First-principles data

clean RuAl(110) slab, surface Ru atom (bonded to 6 Al and 4 Ru, and to F and B of the adsorbate; 0.1 Å above the adsorbate-free surface's top heavy atom; one of 2 alike) beside intact adsorbed BF3, adsorption density 1.00 nm⁻² by PBEsol ΔSCF on r²SCAN+rVV10 geometries (remark: its lab check passed, but had no case like this) → ruthenium 3d5/2 core-electron binding energy shift (ΔCEBE) from the same level in the substrate 0.03 eV